Computed values

We ran r²SCAN on an O atom (bonded to 2 In and 1 Ga; 2.94 Å from the defect) at an O vacancy (charge +2; the missing O was bonded to 2 In and 1 Zn; nearest metals In at 2.1 Å, Zn at 2.2 Å, In at 2.6 Å, In at 3.3 Å and In at 3.4 Å) in amorphous InGaZnO_x (In/Ga/Zn molar ratio 10/1/1) (remark: not checked against measurements; a learned potential made the glass; without the cell's charged background, about 0.2 eV higher per unit of positive charge; with the core hole its sign may differ) and found that its initial-state contribution to the O 1s binding energy shift from the average over O atoms in the defect-free film is -0.29 eV and its ΔE_B(O 1s, initial state) with respect to the same site in the defect-free cell is 0.13 eV.

When one impact of a neutral 25 eV Ar atom on rearranged form of amorphous SiO2 with F (incident along the normal, on a line that passes 0.56 Å from F 1.4 Å below the top and 0.92 Å from Si 2.3 Å below the top, slab at 0 K, depths below the host's highest atom, negative above it) is calculated with r²SCAN molecular dynamics (remark: the total energy wasn't well conserved; one trajectory, not a mean; a learned potential made the glass), the instantaneous slab kinetic energy (t = 67.3 fs) is 7.53 eV, the instantaneous slab kinetic energy (t = 164.5 fs) is 9.27 eV, the instantaneous slab kinetic energy (t = 271 fs) is 7.91 eV, the instantaneous slab kinetic energy (t = 379.7 fs) is 5.20 eV, the instantaneous slab kinetic energy (t = 487.6 fs) is 4.16 eV and the instantaneous slab kinetic energy (t = 529.6 fs) is 3.79 eV.

When gas-phase CO⁺ formation via e⁻ + FeI2(CO) → FeI2 + CO⁺ + 2e⁻ is calculated with CCSD(T)//ωB97X-D3(BJ) (remark: not checked against measurements), the thermodynamic threshold energy at 0 K is 14.58 eV.

When the reaction C6H15O3Si* + H2O → Si(nPr)(OMe)3 + OH* at a full inhibitor layer of trimethoxy(propyl)silane (bound by Si(nPr)(OMe)3 → SiC6H15O3* + ½ H2; 1.9 per nm²) on Ru(0001) (clean surface) (1.57 nm² surface unit cell, gas-phase pressure of 10 Pa) is calculated with transition-state theory on r²SCAN+rVV10 (remark: this method missed its lab check on layers' densities and losses), the Arrhenius activation energy referenced to the adsorbed state at 250 °C is 0.88 eV, the lg(A/s⁻¹) for the forward reaction of the adsorbed reactant, T = 250 °C is 12.5, the log10[k(250 °C)/s⁻¹] for the adsorbed precursor state reacting is 4.1, the log10 of the backward rate constant (s⁻¹) at 250 °C is 1.1, the −k_B d ln k_des/d(1/T) of the gaseous product at 250 °C is 1.23 eV and the log10 A (s⁻¹) for desorption of the gaseous product at 250 °C is 20.5.

We ran r²SCAN + T-matrix and Boltzmann transport on Sn replacing As (Sn_As) in aluminum arsenide (charge state -1, free-carrier scattering neglected) (remark: this method missed its lab check on dopants that give free carriers; the defect's scattering is probably a little low) and found that its critical defect density n_c for a 10% loss of lattice thermal conductivity (LTC) at 300 K is 4.4e+18 per cm³ and its critical defect density n_c for a 50% loss of lattice thermal conductivity (LTC) at 300 K is 6.8e+19 per cm³.

We ran ωB97M-V//ωB97X-D3(BJ) on the gas-phase ligand exchange Mo(CH2CHCH2)Cp(CO)2 + AlCl3 → Mo(CH2CHCH2)Cl(CO)2 + AlCpCl2 and found that its Eckart tunnelling correction κ for the highest-energy TS at 100 °C is 1, its Eckart tunnelling correction κ for the highest-energy TS at 200 °C is 1, its Eckart tunnelling correction κ for the highest-energy TS at 300 °C is 1 and its Eckart tunnelling correction κ for the highest-energy TS at 400 °C is 1.

We ran RPBE//rev-vdW-DF2 on AlCpI adsorbed on Al-terminated Al3Ta(110) (remark: the same calculation in rev-vdW-DF2 missed its lab check) and found that its E_form using solid Al and CH4, HI and H2 gases as references is 5.02 eV.

We ran PBE0-D3(BJ) on the gas-phase reaction CdEt2 → CdEt + Et (remark: the same calculation in ωB97M-V missed its lab check) and found that its enthalpy of bond dissociation at 298 K is 214.9 kJ/mol and its reaction entropy change at 298 K, 1 bar is 180 J/(mol K).

We ran ωB97M-V//ωB97X-D3(BJ) on the HfCl4···SiF(OSiH3)3 reactant complex on the gas-phase pathway to HfCl3F + SiCl(OSiH3)3 (singlet; second reactant: a molecular model of a fluoride; surface modeled: silica) (remark: not checked against measurements) and found that its 298 K enthalpy referenced to the isolated reactants is -50.0 kJ/mol.

When Cl substituting for Cu at the coincidence interface of Al-terminated θ-CuAl2(001) with two sheets of graphene (interfacial area of 1.08 nm² per solute, 3:20 surface-cell matching, rotated 15°, strains of 3.5% and -0.4% applied to the graphene) is calculated with rev-vdW-DF2 (remark: not checked against measurements; an idealized interface, with no sites tried inside the graphene; the solute relaxes over 1 Å off that site), the min E_seg vs. substitutional solute in bulk CuAl2 (E_seg < 0: segregation favored) is -2.13 eV.

We ran binary-encounter-Bethe (BEB) theory on Hartree-Fock orbitals with an ωB97M-V threshold on gaseous CHF2CHF2 (name: 1,1,2,2-tetrafluoroethane) (remark: its ionization threshold is unsure) and found that its total electron-impact ionization cross section at the peak is 7.28 Å².

When N in an interstitial position (N_i) in palladium (Fm-3m) (P_NH3 = P_H2 = 1 bar, solid solution only, compounds not considered) is calculated with r²SCAN+rVV10 on rescaled r²SCAN geometries (remark: the same calculation in r2SCAN missed its lab check on heats of solution; run without spin, though r2SCAN would give the crystal moments), the log10 of the nitrogen solubility (atoms per host atom) at 100 °C is -23.5, the log10 of the nitrogen solubility (atoms per host atom) at 400 °C is -12.3 and the log10 of the nitrogen solubility (atoms per host atom) at 800 °C is -6.9.

When the reaction HfCp(NMe2)3 → C11H22HfN3* + H* (by C-H scission; HfCp(NMe2)3 = (cyclopentadienyl)tris(dimethylamido)hafnium) at a full inhibitor layer of 3-hexyne (bound by hexyne → C6H9* + ½ H2; 3.4 per nm²) on W(110) (clean surface) (1.48 nm² surface unit cell, gas-phase pressure of 10 Pa) is calculated with transition-state theory on optB88-vdW//r²SCAN+rVV10 (remark: not checked against measurements; a product has no bond to the surface, and might desorb; assumes that the H is carried off; with estimated vibrations), the common logarithm of the net per-site reaction rate in s⁻¹ at 150 °C, competition from other reactions ignored is -27.7, the common logarithm of the net per-site reaction rate in s⁻¹ at 250 °C, competition from other reactions ignored is -23.7 and the common logarithm of the net per-site reaction rate in s⁻¹ at 350 °C, competition from other reactions ignored is -21.0.

When the reaction Si2H6(g) → SiH3* + SiH3* (dissociative adsorption; SiH3 goes to the Ge adatom and SiH3 to the Ge rest atom) at an adatom and the nearest rest atom (bare Ge and bare Ge) on clean (111) surface of germanium in its 2×2 adatom reconstruction (periodic surface cell, 1.66 nm²) is calculated with transition-state theory on RPBE//r²SCAN+rVV10 (remark: r2SCAN+rVV10 missed its lab check on barriers), the log10 of the rate in s⁻¹ per unoccupied site for gas-phase reactant at 1 Torr crossing the barrier at 300 °C is -8.1, the log10 of the rate in s⁻¹ per unoccupied site for gas-phase reactant at 1 Torr crossing the barrier at 400 °C is -6.5 and the log10 of the rate in s⁻¹ per unoccupied site for gas-phase reactant at 1 Torr crossing the barrier at 500 °C is -5.4.

We ran r²SCAN+rVV10 on the etch step (*Si)3SiCl + HCl(g) → (*Si)2SiCl2 + *SiH (HCl breaking the Si-Si back bond) on mono-H-terminated Si(111), one H per top-layer Si (1.15 nm^2 surface supercell) (remark: not checked against measurements; other bonds change too) and found that its energy of reaction, separated reactants to product is 0.24 eV.

When SiH2 transfer from adsorbed cyclo[C(CH2CH3)(SiH2)CHCHCHCH] to the Si-terminated IrSi(011) surface (axes b < a < c) to leave adsorbed EtCp is calculated with r²SCAN+rVV10//rev-vdW-DF2 (remark: the same calculation in rev-vdW-DF2 missed its lab check), the forward activation barrier from the adsorbed reactant is 1.10 eV.

We ran r²SCAN on Si_2O≡Si dangling bond near the interface in Si(001)/SiO2/HfO2 (0.6 Å into the Si from interface 1, the upper (001) face of Si against SiO2, total charge 0, reaction: Si-H + H2O → Si-OH + H2) (remark: one path at one site in one model; not checked against measurements) and found that its energy of the initial state with respect to a lone neutral passivated site and a free H2O molecule is -1.64 eV and its TS energy vs. isolated neutral passivated site + H2O(g) is 1.63 eV.

We ran HSE on F on O's site in amorphous In-Ga oxide (In:Ga = 1:2) (at an O site originally bonded to Ga at 1.93 Å, Ga at 1.95 Å, Ga at 1.97 Å, In at 2.15 Å, Fermi level at the conduction band minimum, against ½F2 and ½O2) (remark: a learned potential made the glass; not checked against measurements; one site in one model; may include the glass's own relaxation; the ion has left its site, so it's more like an interstitial near a neutral vacancy) and found that its energy required to form the defect in charge state -1 is 0.39 eV.

When a surface In atom (bonded to 4 O, and to O of the adsorbate; 1.2 Å below the adsorbate-free surface's top heavy atom) beside reacted hexafluoroacetylacetone (enol) (split into C5HF6O2 (on In and Zn) and H (on O)) on bare a-InGaZnO4 surface (adsorbed at an areal density of 0.86/nm²) is calculated with r²SCAN on r²SCAN+rVV10 geometries (remark: one small patch, and a learned potential made the glass; other products may be lower), the ground-state QTAIM charge of In is 1.90 e and the q_Bader(In) with the core hole (hole charge included) is 2.34 e.

We ran r²SCAN + dilute-defect thermodynamics on a Si vacancy defect (Vac_Si) in scandium monosilicide (Cmcm) (remark: not checked against measurements; it's magnetic in only some functionals) and found that its low-temperature effective formation energy at exact stoichiometry is 2.12 eV.

We ran one-shot HSE06 on r²SCAN+rVV10 orbitals and geometries on a slab model of the monoclinic ZrO2 (111) surface (P21/c, free-standing, 5 cation layers) (3 HCl adsorbed on each surface per 49 Å² cell) (remark: not checked against measurements; sensitive to the arrangement of H; the k-mesh can miss a band edge) and found that its mean ionization potential (IP) of the top and bottom surfaces is 8.43 eV, its depth of the conduction band minimum below the vacuum level, averaged over both faces is 3.55 eV and its calculated band-gap energy (counting any surface states) is 4.87 eV.

We ran PBE0-D3(BJ) on the gas-phase reaction Y(hfac)3 + H2O → Y(OH)(hfac)2 + Hhfac (hfac: hexafluoroacetylacetonato) (remark: not checked against measurements) and found that its ΔrH(298 K) is 101.2 kJ/mol and its reaction entropy change at 298 K, 1 bar is 55 J/(mol K).

When polar orthorhombic (Pca21) Hf0.5Zr0.5O2 with Ce on 6.25% of the cation sites (clamped to the polar phase's (001) plane at -3% biaxial strain, in its own lowest orientation, one quasi-random Hf15Zr15Ce2O64 cell) is calculated with r²SCAN+rVV10, the ECN of Ce is 6.6, the average bond distance of Ce to its bonded neighbors is 2.251 angstrom, the ECN of Hf is 6.8, the average bond distance of Hf to its bonded neighbors is 2.127 angstrom, the ECN of Zr is 6.7 and the average bond distance of Zr to its bonded neighbors is 2.139 angstrom.

When SiMe3(OH) adsorbed on TiN(111), with a full layer of NH in the places of the next N (coverage 1.08 per nm², intact) is calculated with r²SCAN+rVV10 (remark: an idealized termination), the shortest hydrogen bond donated by the adsorbate's O-H group, H···N distance is 2.34 angstrom, the largest change in Si–C bond distance upon adsorption is 0.013 angstrom and the largest change in O–H bond distance upon adsorption is 0.012 angstrom.